DFT results

r2SCAN gives In$_{2}$GaAlS$_{6}$ (indium gallium aluminum sulfide) in C2/c, monoclinic a second-order elastic constant C$_{44}$ of 22.1 GPa, a second-order elastic constant C$_{55}$ of 21.7 GPa, a second-order elastic constant C$_{66}$ of 28.2 GPa, a second-order elastic constant C$_{15}$ of 5.0 GPa, a second-order elastic constant C$_{25}$ of 13.9 GPa and a second-order elastic constant C$_{35}$ of 6.8 GPa.